Simulation summary

crystal	system	functional	remark	result
bare C54-TiSi2(001) slab	dimethylbis(methylcyclopentadienyl)hafnium adsorbed, surface cell area 1.57 nm²	transition-state theory on optB88-vdW//r2SCAN+rVV10	not checked against measurements; includes a rearrangement of the surface; the slab has a lower form	Arrhenius activation energy of molecular desorption (250 °C) 1.65 eV; log10 of the rate constant of molecular desorption in s⁻¹ (150 °C) -1.4; log10 of the rate constant of molecular desorption in s⁻¹ (250 °C) 2.3; log10 of the rate constant of molecular desorption in s⁻¹ (350 °C) 4.9; log10 of the rate constant of molecular desorption in s⁻¹ (450 °C) 6.7
methylated amorphous SiO2 as a model for SiOCH, with 2.8 Si–CH3 nm⁻² and 1.4 OH nm⁻²	Si(NCO)4 adsorbed on a full inhibitor layer of (dimethylamino)trimethylsilane (bound by SiMe3(NMe2) + H* → SiC3H9* + C2H7N; 0.7 per nm²), surface cell area 1.45 nm²	transition-state theory on r2SCAN+rVV10	not checked against measurements; one patch of a glass that a learned potential made; the slab may have a lower form; with estimated vibrations	Arrhenius activation energy of molecular desorption (250 °C) 0.66 eV; log10 of the prefactor of molecular desorption in s⁻¹ (250 °C) 17.8; log10 of the rate constant of molecular desorption in s⁻¹ (150 °C) 9.9; log10 of the rate constant of molecular desorption in s⁻¹ (250 °C) 11.4; log10 of the rate constant of molecular desorption in s⁻¹ (350 °C) 12.4
OH/4H-SiC(0001) (one OH on every first-layer Si)	bis(cyclopentadienyl)ruthenium adsorbed, surface cell area 0.98 nm²	transition-state theory on rev-vdW-DF2//r2SCAN+rVV10	not checked against measurements; on the hexagonally stacked one of this polytype's two terraces	Arrhenius activation energy of molecular desorption (250 °C) 0.34 eV; log10 of the rate constant of molecular desorption in s⁻¹ (150 °C) 12.2; log10 of the rate constant of molecular desorption in s⁻¹ (250 °C) 13.0
amorphous Si2N2O (1.7 NH2/nm², 3.4 OH/nm², 3.4 NH/nm²)	(1-ethyl-1,4-cyclohexadiene)(ethylbenzene)ruthenium adsorbed, surface cell area 1.18 nm²	transition-state theory on HSE06-D3(BJ)//r2SCAN+rVV10	not checked against measurements; one patch of a glass that a learned potential made; the slab has a lower form	Arrhenius activation energy of molecular desorption (250 °C) 0.97 eV; log10 of the rate constant of molecular desorption in s⁻¹ (150 °C) 6.7; log10 of the rate constant of molecular desorption in s⁻¹ (250 °C) 8.9; log10 of the rate constant of molecular desorption in s⁻¹ (350 °C) 10.4; log10 of the rate constant of molecular desorption in s⁻¹ (450 °C) 11.4
amorphous MoO3 with an OH density of 4.1 nm⁻², as a model of native Mo oxide	H2O adsorbed on a full inhibitor layer of butylphosphonic acid (bound by BuPO3H2 + OH* → PC4H10O3* + H2O; 3.4 per nm²), surface cell area 1.46 nm²	transition-state theory on r2SCAN+rVV10	this method missed its lab check on layers' densities and losses; one patch of a glass that a learned potential made	Arrhenius activation energy of molecular desorption (250 °C) 0.35 eV; log10 of the prefactor of molecular desorption in s⁻¹ (250 °C) 15.4; log10 of the rate constant of molecular desorption in s⁻¹ (150 °C) 11.3; log10 of the rate constant of molecular desorption in s⁻¹ (250 °C) 12.1; log10 of the rate constant of molecular desorption in s⁻¹ (350 °C) 12.6; log10 of the rate constant of molecular desorption in s⁻¹ (450 °C) 13.0
clean rhodium (111) surface	MoCl5 adsorbed on a full inhibitor layer of butanethiol (bound by BuSH → C4H9S* + ½ H2; 7.0 per nm²), less one molecule per cell,, surface cell area 0.99 nm²	transition-state theory on optB88-vdW//r2SCAN+rVV10	not checked against measurements; each molecule is taken to wait as the bound ion; its electronic state is in doubt; r2SCAN+rVV10's magnetism here may be an artefact; the adsorbed precursor is ionized, so this holds only at about one per cell; the reference layer relaxed to a lower form; with estimated vibrations	Arrhenius activation energy of molecular desorption (400 °C) 1.27 eV; log10 of the rate constant of molecular desorption in s⁻¹ (250 °C) 4.6; log10 of the rate constant of molecular desorption in s⁻¹ (400 °C) 7.3; log10 of the rate constant of molecular desorption in s⁻¹ (550 °C) 9.0
clean tungsten (110) surface	tris(tert-butoxy)(hydroxy)silane adsorbed on a full inhibitor layer of (dimethylamino)trimethylsilane (bound by SiMe3(NMe2) → SiC5H14N* + ½ H2; 2.0 per nm²), surface cell area 1.48 nm²	transition-state theory on r2SCAN+rVV10	not checked against measurements; with estimated vibrations	Arrhenius activation energy of molecular desorption (250 °C) 0.74 eV; log10 of the prefactor of molecular desorption in s⁻¹ (250 °C) 19.7; log10 of the rate constant of molecular desorption in s⁻¹ (150 °C) 10.8; log10 of the rate constant of molecular desorption in s⁻¹ (250 °C) 12.6
bare TiN(100)	tris(acetylacetonato)rhodium adsorbed, 1.78 nm² cell	transition-state theory on optB88-vdW//r2SCAN+rVV10	not checked against measurements; crowded by its periodic images; the adsorbed molecule has a nearly broken bond	Arrhenius activation energy of molecular desorption (250 °C) 4.33 eV; log10 of the rate constant of molecular desorption in s⁻¹ (150 °C) -32.2; log10 of the rate constant of molecular desorption in s⁻¹ (250 °C) -22.3; log10 of the rate constant of molecular desorption in s⁻¹ (350 °C) -15.7; log10 of the rate constant of molecular desorption in s⁻¹ (450 °C) -10.9
hydroxylated monoclinic ZrO2(-111), with 4.5 bridging OH per nm², carrying the product of Ru(acac)2(CO)2 → Ru(acac)(CO)2* + acac*	H2 adsorbed, surface cell area 1.33 nm²	transition-state theory on HSE06-D3(BJ)//r2SCAN+rVV10	not checked against measurements; the precursor's own reaction is doubtful	Arrhenius activation energy of molecular desorption (250 °C) 0.02 eV; log10 of the rate constant of molecular desorption in s⁻¹ (150 °C) 12.4; log10 of the rate constant of molecular desorption in s⁻¹ (250 °C) 12.5; log10 of the rate constant of molecular desorption in s⁻¹ (350 °C) 12.5; log10 of the rate constant of molecular desorption in s⁻¹ (450 °C) 12.5
wurtzite CoO(0001) with 5.7 bridging OH per nm² (a model of cobalt's native oxide), carrying the product of Mo(CO)6 → Mo(CO)5* + CO	H2 adsorbed, surface cell area 1.40 nm²	transition-state theory on r2SCAN+rVV10	not checked against measurements	Arrhenius activation energy of molecular desorption (250 °C) 0.04 eV; log10 of the prefactor of molecular desorption in s⁻¹ (250 °C) 13.1; log10 of the rate constant of molecular desorption in s⁻¹ (150 °C) 12.7; log10 of the rate constant of molecular desorption in s⁻¹ (250 °C) 12.8; log10 of the rate constant of molecular desorption in s⁻¹ (350 °C) 12.8; log10 of the rate constant of molecular desorption in s⁻¹ (450 °C) 12.8
OH/H-terminated Si(100)-(2×1) (one of each per dimer, all OH on the same side of the dimer row)	MoCl5 adsorbed on a full inhibitor layer of (dimethylamino)trimethylsilane (bound by SiMe3(NMe2) + H* → SiC3H9* + C2H7N; 3.4 per nm²), surface cell area 1.18 nm²	transition-state theory on HSE06-D3(BJ)//r2SCAN+rVV10	not checked against measurements; its electronic state is in doubt; with estimated vibrations	Arrhenius activation energy of molecular desorption (400 °C) 0.48 eV; log10 of the rate constant of molecular desorption in s⁻¹ (250 °C) 11.9; log10 of the rate constant of molecular desorption in s⁻¹ (400 °C) 13.0
amorphous Si3N4 surface with 4.3 NH2 nm⁻² and 4.3 NH nm⁻²	tricarbonyl(trimethylenemethane)ruthenium adsorbed on a full inhibitor layer of pinacolborane (bound by HBpin + H* → BC6H12O2* + H2; 1.7 per nm²), less one molecule per cell,, surface cell area 1.16 nm²	transition-state theory on ωB97M-V//r2SCAN+rVV10	not checked against measurements; one patch of a glass that a learned potential made; the slab has a lower form; with estimated vibrations	Arrhenius activation energy of molecular desorption (250 °C) 0.78 eV; log10 of the rate constant of molecular desorption in s⁻¹ (150 °C) 8.2; log10 of the rate constant of molecular desorption in s⁻¹ (250 °C) 10.0; log10 of the rate constant of molecular desorption in s⁻¹ (350 °C) 11.2
clean ruthenium (0001) surface	H2 adsorbed on a full inhibitor layer of pivalic acid (bound by tBuCOOH → C5H9O2* + ½ H2; 3.8 per nm²), surface cell area 1.57 nm²	transition-state theory on r2SCAN+rVV10	this method missed its lab check on layers' densities and losses; a bond of the adsorbed molecule is much longer than in the gas	Arrhenius activation energy of molecular desorption (250 °C) 0.57 eV; log10 of the prefactor of molecular desorption in s⁻¹ (250 °C) 14.9; log10 of the rate constant of molecular desorption in s⁻¹ (150 °C) 8.1; log10 of the rate constant of molecular desorption in s⁻¹ (250 °C) 9.4; log10 of the rate constant of molecular desorption in s⁻¹ (350 °C) 10.3; log10 of the rate constant of molecular desorption in s⁻¹ (450 °C) 10.9
bare TiC(100) surface	RuO4 adsorbed, surface cell area 1.21 nm²	transition-state theory on r2SCAN+rVV10	not checked against measurements; a structure isn't fully relaxed	Arrhenius activation energy of molecular desorption (250 °C) 4.32 eV; log10 of the prefactor of molecular desorption in s⁻¹ (250 °C) 18.5; log10 of the rate constant of molecular desorption in s⁻¹ (150 °C) -33.1; log10 of the rate constant of molecular desorption in s⁻¹ (250 °C) -23.2; log10 of the rate constant of molecular desorption in s⁻¹ (350 °C) -16.5; log10 of the rate constant of molecular desorption in s⁻¹ (450 °C) -11.7
clean copper (100) surface	MoCl5 adsorbed on a full inhibitor layer of (dimethylamino)trimethylsilane (bound by SiMe3(NMe2) → SiC5H14N* + ½ H2; 2.0 per nm²), surface cell area 1.01 nm²	transition-state theory on r2SCAN+rVV10	not checked against measurements; the adsorbed precursor is ionized, so this holds only at about one per cell; with estimated vibrations	Arrhenius activation energy of molecular desorption (400 °C) 1.96 eV; log10 of the prefactor of molecular desorption in s⁻¹ (400 °C) 16.8; log10 of the rate constant of molecular desorption in s⁻¹ (250 °C) -2.1; log10 of the rate constant of molecular desorption in s⁻¹ (400 °C) 2.2; log10 of the rate constant of molecular desorption in s⁻¹ (550 °C) 4.8
amorphous Ta2O5 with 4.7 OH per nm², carrying the product of O-H* + Mo(PhEt)2 → O-Mo(PhEt)(PhEt·H)*	H2 adsorbed, 1.27 nm² cell	transition-state theory on optB88-vdW//r2SCAN+rVV10	not checked against measurements; includes a rearrangement of the surface; one patch of a glass that a learned potential made; the precursor's own reaction is doubtful; the slab has a lower form	Arrhenius activation energy of molecular desorption (250 °C) 0.15 eV; log10 of the rate constant of molecular desorption in s⁻¹ (150 °C) 11.2; log10 of the rate constant of molecular desorption in s⁻¹ (250 °C) 11.5; log10 of the rate constant of molecular desorption in s⁻¹ (350 °C) 11.7; log10 of the rate constant of molecular desorption in s⁻¹ (450 °C) 11.9